At the r2SCAN level, Mn3Fe3Si2 (R3m) shows an average energy of a set of vacancies of 0.67 eV.
According to r2SCAN+rVV10, Ge28Sb3 (R3m) has a net magnetization of 0.0 μ_B/atom.
At the r2SCAN level, PrNiIn (P-62m) (remark: 4f moments left out) shows a net magnetization of 0.0 μ_B/atom.
According to r2SCAN, La2AcAl2N3 (I4/mmm) has a cell volume per atom of 19 Å³/atom.